Calculated properties

Within HSE, NaAuIn₂ in Cmcm, orthorhombic (DFT-r2SCAN optimised structure, a_0 < c_0 < b_0) is found to have a product ρλ of resistivity and mean free path (constant mean free path, along a) of 15.6 ×10⁻¹⁶ Ω m², a product ρλ of resistivity and mean free path (constant mean free path, along b) of 27.0 ×10⁻¹⁶ Ω m², a product ρλ of resistivity and mean free path (constant mean free path, along c) of 16.6 ×10⁻¹⁶ Ω m² and a product ρλ of resistivity and mean free path (constant mean free path, from the conductivity's mean over directions) of 18.6 ×10⁻¹⁶ Ω m².
the gas-phase reaction ZrCpF3 → ZrCpF2 + F was studied in a collision-limit estimate on PBE0-D3(BJ) (remark: not checked against measurements), where its log10 of an upper bound on the high-pressure rate constant in s⁻¹ (200 °C) equals -49.1, its log10 of an upper bound on the high-pressure rate constant in s⁻¹ (300 °C) equals -37.4 and its log10 of an upper bound on the high-pressure rate constant in s⁻¹ (400 °C) equals -29.2.
An In atom (neighbours O at 2.08, 2.12, 2.12, 2.16 and 2.28 Å; nearest metal In at 3.15 Å; 4.24 Å from the defect) at an O vacancy (charge +1; the missing O was bonded to 2 Ga and 1 Zn; nearest metals Ga at 1.8 Å, Ga at 1.8 Å, Zn at 2.2 Å, Ga at 3.2 Å and In at 3.4 Å) in amorphous InGaZnO4 of low density (5.24 g/cm³) was studied in HSE06 on r²SCAN geometries (remark: a learned potential made the glass; this form is never the stable one in HSE06), where its net s spin on the atom (in its PAW sphere) equals 0.003 electrons, its net p spin on the atom (in its PAW sphere) equals 0.003 electrons and its net d spin on the atom (in its PAW sphere) equals 0.001 electrons.
a single Cu adatom on the Cu_0.75Co_0.25 surface alloy on Cu(111) (alloyed in the top layer only) was studied in RPBE (remark: the same calculation in r2SCAN+rVV10 missed its lab check on metal adatoms; the added element's arrangement is assumed), where its adsorption energy from the free atom (negative if bound) equals -2.462 eV.
A loss peak (mostly the antisymmetric Si-O stretch of O bonded to two Si) in the infrared difference spectrum (after less before, reacting groups only, field normal to the surface, 20 cm-1 line width) of the step O-SiH2I* + H2O → O-SiH2(OH)* + HI (earlier: SiH2I2 binds at O-H and loses I as HI) on hydroxylated (101) face of α-cristobalite SiO₂ with 4.9 OH nm⁻² present as single silanols (supercell cross-section 1.6 nm²) was studied in r²SCAN+rVV10 (remark: such values missed their lab check in r2SCAN+rVV10; the product may have lower forms), where its harmonic wavenumber equals 1169 cm-1.
A Zn atom (bonded to 4 O; 2.91 Å from the defect) at an O vacancy holding one H (charge -1; as H on metal; the missing O was bonded to 1 In and 2 Ga; nearest metals Ga at 1.5 Å, In at 1.6 Å, Ga at 2.3 Å, Ga at 3.3 Å and Zn at 3.6 Å) in amorphous In-Ga-Zn-O (In:Ga:Zn = 1:4:1) was studied in HSE06 on r²SCAN geometries (remark: such values missed their lab check; a learned potential made the glass; metals trap two of the electrons, and in HSE06 such forms are almost never as stable as charge +1), where its quadrupole coupling C_Q of ⁶⁷Zn equals -23.1 MHz.
the reaction BBr* → B* + Br* on W(110) was studied in RPBE//rev-vdW-DF2, where its activation barrier from the adsorbed reactant equals 0.43 eV.
CHCHCHC/Pt(111) was studied in rev-vdW-DF2 (remark: this method missed its lab check), where its formation energy (against CH4(g) and H2(g)) equals 4.12 eV.
Within HSE06 on r²SCAN geometries, an O atom (bonded to 3 In and 1 Ga; 3.23 Å from the defect) at an O vacancy holding one H (charge +1; as H on metal; the missing O was bonded to 3 In and 1 Zn; nearest metals In at 2.0 Å, In at 2.2 Å, Zn at 2.3 Å, In at 2.4 Å and Zn at 3.2 Å) in amorphous In-Ga-Zn oxide (In:Ga:Zn = 4:1:1) (remark: such values missed their lab check; a learned potential made the glass) is found to have a quadrupole coupling C_Q of ¹⁷O of 2.14 MHz.
the reaction SiBr3N(CH3)2* → N(CH3)2* + SiBr3* on Si-terminated hexagonal MoSi2(10-11) was studied in optB88-vdW//rev-vdW-DF2 (remark: not checked against measurements; the surface itself rearranges), where its reaction energy (each species adsorbed separately) equals -0.55 eV.
Within a mean-field microkinetic model on rev-vdW-DF2 (worse than guessing on published processes), thermal ALD of Mo₃Si on Si-terminated Mo₃Si(110) using Mo(PF₃)₆ and then SiH₃Cl (doses: 10 Pa for 2 s then 100 Pa for 10 s, with 5 s purges) (remark: this model missed its lab check; no growth of Mo3Si; that may be false, as this functional puts deposition too far uphill) is found to have a net Mo growth per cycle (100 °C) of 0.00 atoms/nm², a net Si growth per cycle (100 °C) of 0.00 atoms/nm², a net Mo growth per cycle (200 °C) of 0.00 atoms/nm², a net Si growth per cycle (200 °C) of 0.00 atoms/nm², a net Mo growth per cycle (300 °C) of 0.00 atoms/nm² and a net Si growth per cycle (300 °C) of 0.00 atoms/nm².
a 3-atom Al cluster on hydroxylated α-Al2O3(0001), with 15.3 bridging OH per nm² was studied in r²SCAN+rVV10 (remark: this method missed its lab check; reactions weren't searched for, so a lower one may exist), where its energy of a form that breaks surface bonds, relative to the lowest intact form equals -1.99 eV.
The initial uptake of RuO4 after the inhibitor 1,3-dimethylimidazol-2-ylidene (100 Pa; a full layer wherever it stays) on bare TiN(100) against amorphous SiO₂ terminated by 4.1 OH per nm² (p_precursor = 10 Pa) was studied in transition-state theory on r²SCAN+rVV10 (no better than guessing on published processes) (remark: this method missed its lab check on sticking probabilities; first steps on ideal surfaces, not a film's selectivity; one patch of a glass that a learned potential made; the slab has a lower form; this approach missed its lab check on selectivity; uptake on SiO2 may be too high; uptake on TiN(100) is rough), where its log10 of the uptake rate on TiN(100) over that on SiO2 (150 °C) equals 9.4 and its log10 of the uptake rate on TiN(100) over that on SiO2 (250 °C) equals 8.4.
a slab model of the tetragonal ZrO₂ (101) surface (P42/nmc, free-standing, 5 cation layers) (Miller indices referred to a 3.6 × 3.6 × 5.2 Å cell, under -1.5% biaxial strain, clean surfaces) was studied in r²SCAN+rVV10 (remark: not checked against measurements), where its mean cation Bader charge in cation layer 1 (counted from the surface, mean of both faces) equals 2.67 e, its mean cation Bader charge in cation layer 2 (counted from the surface, mean of both faces) equals 2.70 e and its mean cation Bader charge in cation layer 3 (counted from the surface, mean of both faces) equals 2.69 e.
Within r²SCAN on HSE06 geometries, a missing Si atom in zircon (ZrSiO₄) (charge -3, spin 1/2, about Cs symmetry, nucleus: Zr with 8 O at 2.06 to 2.27 Å, 2.06 Å from the atom with the most spin) (remark: this charge is never the stable one) is found to have a net spin on the atom (in its Voronoi cell) of -0.007 electrons.
A Zn atom (bonded to 4 O; 3.64 Å from the defect) at an O vacancy holding two H (charge 0; as two H on metals; the missing O was bonded to 1 In and 3 Zn; nearest metals Zn at 1.9 Å, Zn at 2.1 Å, Zn at 2.2 Å, In at 2.3 Å and Zn at 3.0 Å) in amorphous In-Zn oxide (In:Zn = 1:3) was studied in LAK on r²SCAN geometries (remark: such values missed their lab check; a learned potential made the glass; the sign means little, as η is near 1), where its quadrupole coupling C_Q of ⁶⁷Zn equals 17.8 MHz.
Within LC-ωPBE-D3(BJ)/SMD//B3LYP-D4, the process SiH(NH₂)₃ + H₂O → Si(OH)(NH₂)₃ + H₂ in the aqueous phase (1 M undissociated species in pure water, implicit solvent only) (remark: checked against only a few measurements) is found to have a Gibbs energy of reaction at 25 °C of -85.8 kJ/mol.
Within r²SCAN + a Boltzmann size-effect model, TiNi₂Cu in Pmmn, orthorhombic (upper face (001), I parallel to the (001) plane and ⊥ [100], single grain, diffuse surfaces (p = 0), lattice parameters with a less than b) (remark: not checked against measurements; its bulk resistivity comes from a calculation that missed its lab check) is found to have a square-wire resistivity at 295 K (5 nm wide) of 34.8 μΩ cm, a square-wire resistivity at 295 K (10 nm wide) of 23.4 μΩ cm and a square-wire resistivity at 295 K (20 nm wide) of 17.7 μΩ cm.
The reaction Si-O + NH3 → Si-NH2 + H-O of one molecule with one Si-O bond in non-crystalline Si₂N₂O (at one 1.67 Å bond picked for a low product, with the attacked Si bonded to 2 O and 2 N, and the leaving O to 2 Si at an angle of 89° to the bond, in the product) was studied in r²SCAN+rVV10 (remark: a learned potential made the glass; other bonds change too), where its Bader charge of the attacked Si equals 3.15 e, its Bader charge of the leaving O equals -1.47 e, its Bader charge of the molecule's N equals -1.71 e and its Bader charge of the transferred H equals 0.64 e.
Within HSE06+D3(BJ), a Se vacancy with added N near the interface of amorphous HfO2 on monolayer WSe2 (1.6 Å from interface 1 in monolayer WSe₂) (remark: one site in one model; one charge is only metastable; this method missed its lab check) is found to have a transition level above valence band of monolayer WSe2 (+1/0) of -0.15 eV.
Within scalar-relativistic LDA, an isolated pair of neutral Na and Mo atoms (lowest electronic state found, classical scattering by the repulsive part of the potential, by centre-of-mass energy) (remark: not checked against measurements) is found to have a momentum-transfer cross section (at 100 eV) of 3.41 Å², a momentum-transfer cross section (at 300 eV) of 1.90 Å², a momentum-transfer cross section (at 1000 eV) of 0.950 Å² and a momentum-transfer cross section (at 3000 eV) of 0.445 Å².
V_O + S near the interface of a-Al₂O₃ on a-InGa₃Zn₂O₈ (in the amorphous InGa₃Zn₂O₈, 0.3 Å away from interface 1) was studied in r²SCAN (remark: one site in one model; not checked against measurements), where its binding energy (positive if bound) relative to a free S atom (charge 0 before and after) equals 3.81 eV.
an isolated pair of neutral In and Pb atoms (lowest electronic state found, head-on collision, by centre-of-mass energy) was studied in scalar-relativistic LDA (remark: not checked against measurements), where its distance of closest approach (at 300 eV) equals 1.030 Å, its distance of closest approach (at 1000 eV) equals 0.771 Å and its distance of closest approach (at 3000 eV) equals 0.567 Å.
Within transition-state theory on r²SCAN+rVV10 (no better than guessing on published processes), the initial uptake of bis(cyclopentadienyl)ruthenium after the inhibitor aniline (100 Pa; a layer with a one-molecule gap in each cell wherever it stays) on clean Ru(0001) vs. SiOCH modelled as methylated a-SiO₂ with 2.8 Si-CH₃/nm² and 1.4 OH/nm² (p_precursor = 10 Pa) (remark: this method missed its lab check on sticking probabilities; first steps on ideal surfaces, not a film's selectivity; one patch of a glass that a learned potential made; the slab may have a lower form; this approach missed its lab check on selectivity; uptake on Ru(0001) may be too high; uptake on SiOCH is rough) is found to have a log10 of the uptake rate on Ru(0001) over that on SiOCH (150 °C) of 23.9, a log10 of the uptake rate on Ru(0001) over that on SiOCH (250 °C) of 19.2 and a log10 of the uptake rate on Ru(0001) over that on SiOCH (350 °C) of 16.1.